Computed values

Sr3YFeN4 (P21/m) / DFT (r2SCAN) / theoretical energy gap: 0.63 eV
In2SiTe5 (C2) / r²SCAN+rVV10 / theoretical energy gap: 0.82 eV
Fe2OSe2 (Imm2) / DFT (r2SCAN) / theoretical energy gap: 0.93 eV
chalcopyrite LiInTe2 (I-42d) / hybrid DFT (HSE06) / theoretical energy gap: 2.32 eV; vs lab value: band gap = 1.5 eV (tetragonal, direct)
SrCrCoPdP3 (P4mm) / DFT (r2SCAN) / theoretical energy gap: 0.00 eV
Zn2ScAlSe5 (R3m) / hybrid DFT (HSE06) / theoretical energy gap: 0.92 eV
Tl2PoTe3 (R-3m) / DFT (r2SCAN) / theoretical energy gap: 0.00 eV
Cs9In5Si7O26 (P1) / r²SCANh / theoretical energy gap: 1.97 eV
SrZr2N2S2 (R-3m) / hybrid DFT (HSE06) / theoretical energy gap: 2.37 eV
Sr4ON2 (P-1) / DFT (r2SCAN) / theoretical energy gap: 0.50 eV
HfAgSn2 (I4/mmm) / DFT (r2SCAN) / theoretical energy gap: 0.00 eV
ThCuSbSe (P21/c) / hybrid DFT (HSE06) / theoretical energy gap: 0.00 eV
BeGeW2Te6 (P1) / r²SCAN+rVV10 / theoretical energy gap: 0.00 eV
CuGa2 (Fm-3m) / DFT (r2SCAN) / theoretical energy gap: 0.00 eV
Mg2Sc2Te5 (Cm) / r²SCAN+rVV10 / theoretical energy gap: 0.78 eV
Cu2SnPS4F (P21) / r²SCAN+rVV10 / theoretical energy gap: 1.21 eV